compound, case, functional, remark, nuclear quadrupole coupling constant C_Q of ²H [MHz], EFG asymmetry parameter η
amorphous In-Ga oxide (In:Ga = 2:1), "H atom (of a hydroxyl; nearest O at 0.971 and 2.42 Å; its O has In at 2.22 Å (which has 5 O), Ga at 2.22 Å (6 O), In at 2.43 Å (6 O)) at interstitial H (charge +1; as a hydroxyl; nearest metals In at 2.6 Å, Ga at 2.6 Å, In at 2.7 Å, In at 2.8 Å and In at 3.5 Å)", HSE06 on r2SCAN geometries, "such values missed their lab check, which had only other elements; a learned potential made the glass", 0.289, 0.01
"gallium zinc oxide (amorphous, 1 Ga per 5 Zn)", "H atom (neighbours Zn at 1.67 Å (which has 2 O), Zn at 1.88 Å (3 O), Zn at 2.04 Å (4 O); nearest O at 2.52 and 2.64 Å) at an O vacancy holding two H (charge 0; as two H on metals; the missing O was bonded to 1 Ga and 3 Zn; nearest metals Zn at 1.6 Å, Ga at 2.0 Å, Zn at 2.2 Å, Zn at 2.3 Å and Ga at 3.3 Å)", LAK on r2SCAN geometries, "such values missed their lab check, which had only other elements; a learned potential made the glass", 0.040, 0.64
"indium gallium oxide (amorphous, 1 In per 2 Ga)", "H atom (neighbours Ga at 1.70 Å (which has 3 O), Ga at 1.79 Å (4 O); nearest O at 2.54 and 2.61 Å) at an O vacancy holding one H (charge +1; as H on metal; the missing O was bonded to 1 In and 3 Ga; nearest metals Ga at 1.9 Å, Ga at 1.9 Å, Ga at 2.4 Å, In at 2.7 Å and Ga at 3.2 Å)", HSE06 on r2SCAN geometries, "such values missed their lab check, which had only other elements; a learned potential made the glass", 0.065, 0.30
amorphous In-Zn oxide (In:Zn = 1:3), "H atom (neighbours Zn at 1.63 Å (which has 3 O), Zn at 1.68 Å (4 O); nearest O at 2.45 and 2.77 Å) at interstitial H (charge -1; as H on metal; nearest metals Zn at 1.6 Å, Zn at 1.7 Å, Zn at 2.8 Å, Zn at 3.1 Å and Zn at 3.2 Å)", HSE06 on r2SCAN geometries, "such values missed their lab check, which had only other elements; a learned potential made the glass; usually not the lowest form at this charge; includes a lasting rearrangement of the glass", 0.085, 0.19
"amorphous multicomponent oxide with In, Ga and Zn cations in a mole ratio of 2:1:3", "H atom (neighbours In at 1.88 Å (which has 5 O), In at 2.20 Å (5 O); nearest O at 2.76 and 2.79 Å) at an O vacancy holding one H (charge -1; as H on metal; the missing O was bonded to 2 In, 1 Ga and 1 Zn; nearest metals In at 2.0 Å, In at 2.2 Å, Zn at 2.5 Å, Ga at 3.0 Å and Zn at 3.1 Å)", LAK on r2SCAN geometries, "such values missed their lab check, which had only other elements; a learned potential made the glass; metals trap two of the electrons, and in HSE06 such forms are almost never as stable as charge +1", 0.048, 0.07
"indium gallium oxide (amorphous, 1 In per 1 Ga)", "H atom (neighbours Ga at 1.70 Å (which has 3 O), In at 2.01 Å (5 O); nearest O at 2.40 and 2.55 Å) at an O vacancy holding one H (charge -1; as H on metal; the missing O was bonded to 2 In and 2 Ga; nearest metals Ga at 1.9 Å, In at 2.1 Å, In at 2.2 Å, Ga at 2.3 Å and Ga at 3.6 Å)", LAK on r2SCAN geometries, "such values missed their lab check, which had only other elements; a learned potential made the glass; metals trap two of the electrons, and in HSE06 such forms are almost never as stable as charge +1", 0.062, 0.31
amorphous Ga-Zn oxide (Ga:Zn = 2:1), "H atom (neighbours Ga at 1.54 Å (which has 3 O), Zn at 2.07 Å (4 O); nearest O at 2.17 and 2.71 Å) at an O vacancy holding one H (charge +1; as H on metal; the missing O was bonded to 2 Ga and 1 Zn; nearest metals Ga at 2.1 Å, Zn at 2.4 Å, Ga at 2.5 Å, Ga at 2.6 Å and Zn at 3.2 Å)", LAK on r2SCAN geometries, "such values missed their lab check, which had only other elements; a learned potential made the glass", 0.079, 0.22
amorphous In-Ga-Zn oxide (In:Ga:Zn = 1:3:6), "H atom (neighbours Ga at 1.57 Å (which has 3 O), Zn at 1.75 Å (4 O); nearest O at 2.31 and 2.47 Å) at an O vacancy with one H 4.2 Å away (charge -1; as H on metal; the missing O was bonded to 1 Ga and 3 Zn; the metals nearest to the vacant site are Zn at 1.4 Å, Zn at 1.4 Å, Zn at 1.6 Å, Zn at 3.4 Å and Zn at 3.4 Å)", HSE06 on r2SCAN geometries, "such values missed their lab check, which had only other elements; a learned potential made the glass; metals trap two of the electrons, and in HSE06 such forms are almost never as stable as charge +1", 0.098, 0.16
amorphous In-Ga oxide (In:Ga = 1:5), "H atom (neighbours Ga at 1.67 Å (which has 3 O), In at 1.93 Å (5 O); nearest O at 2.48 and 2.51 Å; H at 1.89 Å) at an O vacancy holding two H (charge 0; as two H on metals; the missing O was bonded to 1 In and 2 Ga; nearest metals Ga at 1.6 Å, Ga at 2.1 Å, In at 2.4 Å, Ga at 3.2 Å and Ga at 3.6 Å)", HSE06 on r2SCAN geometries, "such values missed their lab check, which had only other elements; a learned potential made the glass", 0.052, 0.85
"indium zinc oxide (amorphous, 1 In per 2 Zn)", "H atom (neighbours Zn at 1.66 Å (which has 4 O), Zn at 1.67 Å (3 O); nearest O at 2.50 and 2.58 Å) at an O vacancy holding one H (charge +1; as H on metal; the missing O was bonded to 5 Zn; nearest metals Zn at 1.9 Å, Zn at 2.0 Å, Zn at 2.1 Å, Zn at 2.4 Å and Zn at 2.5 Å)", r2SCAN, "such values missed their lab check, which had only other elements; a learned potential made the glass", 0.063, 0.41
amorphous In-Zn oxide (In:Zn = 1:1), "H atom (of a hydroxyl; nearest O at 0.974 and 2.02 Å; its O has Zn at 2.04 Å (which has 4 O), Zn at 2.11 Å (5 O), Zn at 2.14 Å (4 O)) at interstitial H (charge -1; as a hydroxyl; nearest metals Zn at 2.4 Å, Zn at 2.5 Å, Zn at 2.6 Å, Zn at 2.8 Å and In at 3.3 Å)", r2SCAN, "such values missed their lab check, which had only other elements; a learned potential made the glass; it may ionize in a larger cell; metals trap two of the electrons, and in HSE06 such forms are almost never as stable as charge +1", 0.271, 0.04
"amorphous multicomponent oxide with In, Ga and Zn cations in a mole ratio of 1:4:1", "H atom (neighbours Ga at 1.56 Å (which has 3 O), In at 2.15 Å (5 O); nearest O at 2.69 and 2.75 Å; H at 2.28 Å) at an O vacancy holding two H (charge 0; as two H on metals; the missing O was bonded to 3 Ga; nearest metals Ga at 2.1 Å, Ga at 2.3 Å, Ga at 2.9 Å, Zn at 3.0 Å and Ga at 3.2 Å)", r2SCAN, "such values missed their lab check, which had only other elements; a learned potential made the glass; includes a lasting rearrangement of the glass", 0.086, 0.08
"amorphous multicomponent oxide with In, Ga and Zn cations in a mole ratio of 3:2:1", "H atom (neighbours Zn at 1.64 Å (which has 3 O), In at 1.86 Å (5 O); nearest O at 2.56 and 2.61 Å) at interstitial H (charge -1; as H on metal; nearest metals Zn at 1.6 Å, In at 1.9 Å, In at 2.8 Å, Ga at 3.1 Å and In at 3.4 Å)", HSE06 on r2SCAN geometries, "such values missed their lab check, which had only other elements; a learned potential made the glass; usually not the lowest form at this charge; includes a lasting rearrangement of the glass", 0.088, 0.13